Simulation summary

We ran r²SCAN on SrAgGe$_2$ (space group Pnma, orthorhombic) and found that its unscreened free-carrier plasma energy ħω_p is 3.16 eV, its lowest of the three principal unscreened plasma energies is 1.87 eV, its lowest plasmon energy is 12.94 eV, its total solar absorptance of an opaque surface is 54 %, its daylight transmittance of a 10 nm film is 32 % and its hyperbolic bandwidth is 0.14 eV.